TM run on ordered ScP₀.₅As₀.₅ (P6₃/mmc) finished: density of states within about 0.2 eV of the Fermi level = 0.161 states/eV per atom
r2SCAN run on CdPb₂SnTe₄ (P1̄) finished: density = 7.371 g/cm³, mean distance to the nearest neighbour = 3.150 Å, lattice constant a = 9.016 Å, lattice constant b = 9.016 Å, lattice constant c = 9.019 Å
PBEsol run on Mn5Au (Cmmm) finished: bulk modulus = 142 GPa
MACE-MPA-0 (machine-learned potential) run on V3W5 (Im-3m), -2.4% uniaxial strain along [111] finished: volume = 15 Å³/atom
PBEsol+DMFT run on MnNi₂Ta (P4/mmm) finished: calculated band gap = 0.0 eV
rev-vdW-DF2 run on niobium trisulfide-I, +1.6% biaxial strain in the (001) plane, other dimensions held finished: energy relative to the unstrained cell = 4.576 meV/atom, mean in-plane stress, positive in tension = 2.612 GPa
r²SCAN+D3(BJ) run on Ag₂Cl₆Te (R3̄), R-3 order with 33% unlike pairs (remark: doubtful: a label or description may not fit the structure that was computed) finished: energy relative to the R-3 order with 67% unlike pairs = 8.626 meV/atom
mBJ run on SiO2 (P6322), -2.4% uniaxial strain along [11-20] finished: onset of strong absorption (10 per μm) = 10.78 eV, reflectance at 589 nm = 2.262 %, refractive index at 589 nm = 1.354, extinction coefficient at 589 nm = 0.000, refractive index at 193 nm = 1.406, extinction coefficient at 193 nm = 0.000; vs experiment: unstrained SiO2 (amorphous, fused quartz): refractive index 1.46 (visible)
r2SCAN run on BaMgAg2V2O8 (P-3), +0.8% uniaxial strain along [0001] finished: calculated smallest direct gap = 3.185 eV
r²SCAN+SOC run on NbRu₂Zn (Fm3̄m), on the lattice of WRu2Zn finished: density of states within about 0.2 eV of the Fermi level = 0.798 states/eV per atom
HSE06 run on Ba₂CuO₆W (I4/mmm), +2% biaxial strain in the (001) plane finished: largest spin moment on one atom = 0.790 μB
r2SCAN run on FeHfSb (P6₃mc) finished: density of states within about 0.2 eV of the Fermi level = 0.382 states/eV per atom, spin polarisation near the Fermi level = -1.63 %, largest spin moment on one atom = 1.607 μB
PET-OMat-S (machine-learned potential) run on CoHf₃Sb₂Zr₃ (P6̄2m) finished: volume = 21 Å³/atom
PET-OMat-S (machine-learned potential) run on Cd4Co (Ibam) finished: volume = 21 Å³/atom
r2SCAN run on C11b niobium disilicide, +2.25% shear strain between [100] and [001] finished: calculated band gap = 0.0 eV; vs experiment: unstrained NbSi2 (phase not stated): band gap 0 eV (metallic, no gap)
GAM run on Ga2InAs2Sb (P3m1) finished: Poisson's ratio (Hill average) = 0.220, Vickers hardness (empirical estimate) = 4.283 GPa, longitudinal speed of sound in a polycrystal = 3.982 km/s, transverse speed of sound in a polycrystal = 2.386 km/s, elastic Debye temperature = 255.2 K